CaPdAu11 (C2/m) by r2SCAN -> interband ε2 (3 eV) 9.9, interband ε2 (5 eV) 5.3
VW4Si10 (I4/mmm) by r2SCAN -> electrons per atom (filled shells, V 3d) 4.2, band centre from the Fermi level (filled shells, V 3d) -1.84 eV, electrons per atom (filled shells, W 5d) 5.5, band centre from the Fermi level (filled shells, W 5d) -3.24 eV, electrons per atom (filled shells, Si 3p) 2.7, band centre from the Fermi level (filled shells, Si 3p) -4.87 eV
Sr2BeUS5 (Cmc2_1) by r2SCAN -> formation energy -1.94 eV per atom
TiNbSi (Pnma) by r2SCAN -> reflectance (450 nm) 50 %, reflectance (550 nm) 53 %, reflectance (633 nm) 55 %, reflectance (650 nm) 55 %
Y8Sn3Te4Se (R-3m) by r²SCAN+rVV10 -> mean Bader basin volume (Y) 17.2 Å³, mean Bader basin volume (Sn) 41.5 Å³, mean Bader basin volume (Te) 41.7 Å³, mean Bader basin volume (Se) 34.7 Å³
Ca2PtSn2 (C2/m) by r2SCAN -> electrons per atom (filled shells, Pt 5d) 9.2, band centre from the Fermi level (filled shells, Pt 5d) -3.24 eV, electrons per atom (filled shells, Sn 5s) 1.6, band centre from the Fermi level (filled shells, Sn 5s) -7.35 eV, electrons per atom (filled shells, Sn 5p) 3.4, band centre from the Fermi level (filled shells, Sn 5p) -2.30 eV
NaLi3BaB6O12 (R-3) by r²SCAN shifted to the HSE06 gap -> onset of direct absorption at 1 per μm 7.78 eV, calculated onset above band gap 0.62 eV, onset of direct absorption at 10 per μm 8.33 eV, direct absorption at 589 nm 0.00 per μm, efficiency of an ideal solar cell 0.5 μm thick by direct absorption 0.0 %
Rb2CuI3 (C2/c) by r²SCAN+rVV10 -> field gradient Vzz (Rb) 2.52 ×10²¹ V/m², field gradient's asymmetry (Rb) 0.44, quadrupole coupling size (Rb) 8.14 MHz, highest NQR line (Rb) 4.20 MHz, field gradient Vzz (Cu) 8.49 ×10²¹ V/m², field gradient's asymmetry (Cu) 0.08
C16H32N4O8S2 (P-1) by HSE06 -> calculated band gap 4.09 eV
Ta4CoB (P4/mcc) by r2SCAN -> mean Bader basin volume (Ta) 15.3 Å³, mean Bader basin volume (Co) 13.9 Å³, mean Bader basin volume (B) 11.8 Å³
CoPt3 (Imm2) by r2SCAN -> magnetisation 0.67 T, spin polarisation at Fermi level -42 %; vs measured: CoPt3 (Pm-3m): saturation magnetisation = 0.377 T
Ba2Zn4Ga3Ge (P-4m2) by r2SCAN -> plasma frequency 4.61 eV, rms Fermi velocity 6.37 ×10⁵ m/s, resistivity times mean free path 15.4 ×10⁻¹⁶ Ω m², lowest plasma frequency 3.26 eV, highest plasma frequency 5.16 eV, resistivity times mean free path along best axis 12.3 ×10⁻¹⁶ Ω m²